DFT results

We ran r2SCAN on rhombohedral Co3Fe2V2 (R3m) and found that its calculated band gap is 0.00 eV.

We ran HSE06 on rhombohedral Si5CSn4 (R3m) (at 6 GPa) and found that its density of states within about 0.2 eV of the Fermi level is 0.026 states/eV per atom.

When tetragonal IrNb (P4/mmm) (+2% strain along [001], no Poisson relaxation) is calculated with MN12-L, the density of states within about 0.2 eV of the Fermi level is 0.821 states/eV per atom and the mean Fermi velocity is 6.352 10⁵ m/s.

When monoclinic AlGa5As2Sb4 (C2) is calculated with r2SCAN, the formation energy is -0.30 eV/atom.

We ran HSE06+D3(BJ) on CH3N3O2Se (P-1) (at 6 GPa) and found that its calculated smallest direct gap is 4.987 eV.

We ran PBEsol on tetragonal TlNa2Cl5 (I4mm) (remark: without LO-TO splitting) and found that its highest zone-center phonon frequency is 284 cm-1.

We ran optB86b-vdW on FeB-type ZrGe and found that its volume is 18.9 Å³/atom.

When tetragonal Pd8Mo (I4/mmm) is calculated with PBEsol, the lowest optical phonon at the zone centre (negative if imaginary) is 118.9 cm⁻¹.

We ran r2SCAN on orthorhombic ZnBeSeTe (Pmm2) and found that its lowest optical phonon at the zone centre (negative if imaginary) is 85.76 cm⁻¹, its mean electronic relative permittivity is 6.721 and its long-wavelength refractive index (mean over directions) is 2.592.

We ran MACE-MPA-0 (machine-learned potential) on In2AlGa3Se6 (P-1) (P-1 order with 40% unlike pairs) (remark: doubtful: it includes the strain energy of another functional's geometry) and found that its energy relative to the Cm order is -7.711 meV/atom.

When tetragonal Mn5TiGe2 (P-4m2) (at 12 GPa) is calculated with PBEsol, the density of states within about 0.2 eV of the Fermi level is 1.052 states/eV per atom, the spin polarisation near the Fermi level is 13.17 % and the largest spin moment on one atom is 0.386 μB.

When FeCo2Ni (I-4m2) (+0.8% biaxial strain in the (001) plane) is calculated with PBEsol, the volume is 10.6 Å³/atom.

When Y5Ge3 (P63/mcm) is calculated with LDA, the volume is 23.6 Å³/atom.

We ran PBEsol on MnNi6Zn (P-6m2) (-3.6% uniaxial strain along [1-100]) and found that its net magnetic moment is 0.69 μB/atom.

When orthorhombic Si2GeSn (Pmm2) (+1.5% biaxial strain parallel to (001)) is calculated with PET-OMAD-S (machine-learned potential) (remark: without LO-TO splitting), the highest zone-center phonon frequency is 437 cm-1.

We ran PBEsol on orthorhombic Cu3BrI2 (Imm2) and found that its mean electron effective mass is 0.14 m_e.

When tetragonal Cd5S2SeTe2 (I4mm) is calculated with PET-MAD-S 1.6 (machine-learned potential), the lowest optical phonon at the zone centre (negative if imaginary) is 19.25 cm⁻¹.

When tetragonal SnZn2Ir4Fe (P4/mmm) is calculated with MACE-MPA-0 (machine-learned potential) (remark: doubtful: it relaxed to a cell whose proportions differ from the given one's by over 8%; without LO-TO splitting), the highest zone-center phonon frequency is 225 cm-1.

When rhombohedral AlIn6P3As4 (R3m) is calculated with SevenNet-l3i5 (machine-learned potential) (remark: without LO-TO splitting), the highest zone-center phonon frequency is 212 cm-1.

When tetragonal MgSr4Se5 (I4/mmm) is calculated with MACE-MPA-0 (machine-learned potential) (remark: without LO-TO splitting), the highest zone-center phonon frequency is 229 cm-1.

When orthorhombic CdAu2GeS4 (Pmn21) is calculated with r2SCAN, the density is 6.284 g/cm³, the mean distance to the nearest neighbour is 2.298 Å, the lattice constant a is 7.870 Å, the lattice constant b is 7.210 Å, the lattice constant c is 6.587 Å and the mean distance from the Cd site to its 4 nearest neighbours is 2.636 Å.

We ran r2SCAN on In2Ga2BAs5 (R3m) (-3% biaxial strain in the (0001) plane) and found that its lattice constant a is 3.901 Å, its lattice constant c is 50.53 Å, its density is 5.643 g/cm³, its mean distance to the nearest neighbour is 2.360 Å, its shortest distance from As to its first shell of neighbours is 2.055 Å and its longest distance from As to its first shell of neighbours is 2.629 Å.

When BAl4As4Sb (I-4m2) is calculated with HSE06, the calculated band gap is 0.96 eV.

When tetragonal Al2Rh3Fe (P4/mmm) ((001) biaxial strain, ε∥ = -2.4%, ε⊥ = 0) is calculated with LDA, the net magnetic moment is 0.64 μB/atom.

We ran HSEsol on La2Ir3CuGa4 (P-4m2) (+2% biaxial strain in the (110) plane) and found that its volume is 18.5 Å³/atom.

We ran PBEsol on cubic ZnCdTl2F6 (Fm-3m) and found that its density is 7.603 g/cm³, its mean distance to the nearest neighbour is 2.243 Å, its lattice constant a is 8.490 Å and its mean distance from the Tl site to its 12 nearest neighbours is 3.003 Å.

We ran revTPSS on orthorhombic Pd2ZrMg (Cmmm) (+4.5% biaxial strain parallel to (100)) and found that its calculated band gap is 0.00 eV.

When monoclinic HgZn2Se2Te (Cm) is calculated with PBEsol, the formation energy is -0.43 eV/atom.

When VTiTaO6 (P42nm) is calculated with PBEsol, the formation energy is -2.84 eV/atom.

When hexagonal Cu6NiGe (P-6m2) is calculated with SevenNet-l3i5 (machine-learned potential), the shear modulus (Hill average) is 41.58 GPa, the Young's modulus (Hill average) is 115.0 GPa, the elastic constant C11 is 220.3 GPa, the elastic constant C12 is 148.3 GPa, the elastic constant C13 is 122.0 GPa and the elastic constant C33 is 246.1 GPa.

We ran PBEsol on rhombohedral NiMnTe (R3m) (cell parameters taken from MnPdTe) and found that its calculated band gap is 0.00 eV.

When cubic Pd3V (Pm-3m) (-1% biaxial strain parallel to (001)) is calculated with r2SCAN (remark: doubtful: the run may have ended in a false, metastable or unconverged electronic or spin state), the strain normal to the (001) plane is 1.394 %.